Formula & System & Functional & Remark & Thermodynamic transition level ε(0/-1) relative to the valence band maximum of amorphous In₃GaZn₂O₈ [eV] \\
\hline
near-interfacial O_i defect in an a-HfO₂/a-In₃GaZn₂O₈ stack & charge-dependent bonding (+2: 3 Hf + 1 O, -2: 3 Hf), 5.1 Å within a-HfO₂ from interface 1 & TASK & one site in one model; a metastable level in HSE06; the glass itself may hold the carrier; the defect moves or rebonds away from this site; the same calculation in HSE06 missed its lab check & 0.41 \\